| compound | space group | system | theory | remark | surface energy [J/m2] |
|---|---|---|---|---|---|
| (010) monoclinic OsNiSb<sub>4</sub> surface | P2/m | - | r2SCAN+rVV10 | - | 1.0 |
| (20-1) monoclinic InCdAg<sub>3</sub> surface | P2<sub>1</sub>/m | - | r²SCAN | - | 0.7 |
| (21-30) hexagonal Fe<sub>3</sub>Hf<sub>2</sub>Si surface | P6<sub>3</sub>/mmc | - | r²SCAN | - | 2.6 |
| (001) orthorhombic ZnTm<sub>3</sub>N surface | Pnma | - | r²SCAN | - | 1.5 |
| Au2CdSn | Pm | (11-1) surface | r²SCAN | - | 0.6 |
| (103) tetragonal AlHf<sub>4</sub>P surface | I422 | - | r2SCAN+rVV10 | - | 2.5 |
| (010) orthorhombic ZnHf<sub>3</sub>N surface | Cmcm | - | r2SCAN+rVV10 | - | 2.4 |
| (100) kesterite-type ZnCu<sub>2</sub>SiTe<sub>4</sub> surface | - | - | r²SCAN | - | 0.6 |
| (21-30) hexagonal Ta<sub>9</sub>Ni<sub>2</sub>S<sub>6</sub> surface | P-62m | spin polarisation off | r²SCAN | - | 1.5 |
| TlSc3N2 | P63/mmc | (10-12) surface | r2SCAN+rVV10 | - | 1.7 |
| (001) tetragonal Ta<sub>6</sub>Rb<sub>8</sub>O<sub>19</sub> surface | I4/m | - | r²SCAN | - | 0.4 |
| (110) monoclinic Ti<sub>12</sub>Sn<sub>3</sub>O<sub>32</sub>C surface | C2 | - | r²SCAN | perhaps lowered by a distortion | 1.0 |
| La3Ni3Zn | Cmcm | (041) surface, no spin | PBEsol | - | 1.1 |
| (131) orthorhombic GaGd<sub>3</sub>O<sub>6</sub> surface | Cmc2<sub>1</sub> | - | r²SCAN | - | 1.3 |
| (201) orthorhombic Sc<sub>4</sub>Sb<sub>3</sub>S surface | Cmmm | - | r2SCAN+rVV10 | - | 0.7 |
| (010) orthorhombic NbRuO<sub>4</sub> surface | Cmmm | - | r2SCAN+rVV10 | - | 1.6 |